First-principles data

LaNiZnSi (space group Cmmm), (100) surface, 10.4 Å film by PBEsol → density of electronic states g(E) within roughly 0.2 eV on either side of the Fermi level 0.625 states/eV per atom
YP (space group No. 225), (001) surface plane, d_slab = 5.6 Å by PBEsol → density of electronic states g(E) within roughly 0.2 eV on either side of the Fermi level 0.043 states/eV per atom
TaWGe2Si2, (100) film, about 8 Å thick (on the ordered crystal's own axes), with C for the outermost Ge by PBE (remark: doubtful) → density of electronic states g(E) within roughly 0.2 eV on either side of the Fermi level 0.526 states/eV per atom
rock-salt HfC (space group Fm-3m) by LDA → density of electronic states g(E) within roughly 0.2 eV on either side of the Fermi level 0.145 states/eV per atom
SrCd, (110) slab, film thickness ~11 Å by LDA (VWN) → density of electronic states g(E) within roughly 0.2 eV on either side of the Fermi level 0.902 states/eV per atom
TaW₂Mo (space group No. 15), (001) surface plane, d_slab = 9.0 Å by PBEsol → density of electronic states g(E) within roughly 0.2 eV on either side of the Fermi level 0.679 states/eV per atom
RhNiAs (space group No. 129), (100) surface plane, d_slab = 7.1 Å by PBE → density of electronic states g(E) within roughly 0.2 eV on either side of the Fermi level 0.610 states/eV per atom
NbW2CN2 (space group C2), (100) surface, 9.1 Å film by PBEsol → density of electronic states g(E) within roughly 0.2 eV on either side of the Fermi level 0.382 states/eV per atom
Te, (0001) slab, ca. 14 Å thick, outermost tellurium exchanged for selenium by PBEsol (remark: doubtful: this method may have relaxed the cell to another structure than the given one) → density of electronic states g(E) within roughly 0.2 eV on either side of the Fermi level 0.451 states/eV per atom
Li3Ga2 (space group R-3m), (0001) surface, 4.6 Å film by revPBE → density of electronic states g(E) within roughly 0.2 eV on either side of the Fermi level 0.542 states/eV per atom
ZrTe2 (space group P-3m1) by PBE+D3(BJ) → density of electronic states g(E) within roughly 0.2 eV on either side of the Fermi level 0.336 states/eV per atom, avg. Fermi velocity vF 5.392 10⁵ m/s
Pt₃Cd (space group No. 221), (111) surface plane, d_slab = 11.5 Å by PBEsol → density of electronic states g(E) within roughly 0.2 eV on either side of the Fermi level 0.995 states/eV per atom
PdNiGeSi (space group No. 31), (100) surface plane, d_slab = 10.3 Å by r2SCAN → density of electronic states g(E) within roughly 0.2 eV on either side of the Fermi level 0.346 states/eV per atom
NbIr₃ (space group No. 221) by PW91 → density of electronic states g(E) within roughly 0.2 eV on either side of the Fermi level 0.408 states/eV per atom, avg. Fermi velocity vF 6.040 10⁵ m/s
TiCrCN (space group R3m) by r2SCAN (remark: not the ground state) → density of electronic states g(E) within roughly 0.2 eV on either side of the Fermi level 0.399 states/eV per atom, avg. Fermi velocity vF 3.776 10⁵ m/s, degree of spin polarisation around EF 48.60 %, largest local spin magnetic moment μ_spin 2.051 μ_B
β-MoNi₄, (001) surface plane, d_slab = 5.3 Å by PBE → density of electronic states g(E) within roughly 0.2 eV on either side of the Fermi level 1.124 states/eV per atom